Simulation summary

a single W adatom on Cu(110) under 3% of biaxial compression by r²SCAN+rVV10 (remark: the adatom is metastable, as it's lower once it enters or rearranges the surface; the adatom is partly embedded, or the surface buckles under it) -> nearest-neighbor Cu distance at the lowest-energy site 2.45 Å, height above the topmost atom of the clean surface at the most stable adsorption site 0.70 Å, Bader charge in the ground-state adsorption site 0.43 e, adatom local spin magnetic moment, magnitude, by Hirshfeld analysis at the energetically most favourable site 1.99 μB